DFT results

When HfO2 (phase not stated) is measured, the formation enthalpy is -271.5 kcal/mol (298 K). Within PBE, orthorhombic hafnia (space group Pca21, no. 29) is found to have a heat of formation of -3.4 eV atom⁻¹.